Computed values

1. LaAgTi2O6 (space group R32): G0W0 with the Bethe-Salpeter equation (from r²SCAN) lowest direct exciton energy (G0W0+BSE) 3.08 eV, computed exciton binding energy Eb accounted for in the optical band gap 0.25 eV
2. AuTaO4 (space group C2/c, monoclinic): G0W0 with the Bethe-Salpeter equation (from r²SCAN) lowest direct exciton energy (G0W0+BSE) 2.38 eV, lowest singlet exciton binding energy based on G0W0 quasiparticle energies 0.70 eV
3. BST50 (BaSrTi2O6) (space group P4/mmm, tetragonal): G0W0 with the Bethe-Salpeter equation (from r²SCAN) lowest direct exciton energy (G0W0+BSE) 3.44 eV, computed exciton binding energy Eb accounted for in the optical band gap 0.24 eV
4. chromium trioxide (CrO3) (space group Pnma, orthorhombic): G0W0 with the Bethe-Salpeter equation (from r²SCAN) lowest direct exciton energy (G0W0+BSE) 2.35 eV, lowest singlet exciton binding energy based on G0W0 quasiparticle energies 1.58 eV
5. CsLiGa2S2Cl4 (space group P1, triclinic): G0W0 with the Bethe-Salpeter equation (from r²SCAN) lowest direct exciton energy (G0W0+BSE) 4.85 eV, computed exciton binding energy Eb accounted for in the optical band gap 1.17 eV
6. K2MgH4 (space group I4/mmm, tetragonal): G0W0 with the Bethe-Salpeter equation (from r²SCAN) lowest direct exciton energy (G0W0+BSE) 5.69 eV, computed exciton binding energy Eb accounted for in the optical band gap 0.83 eV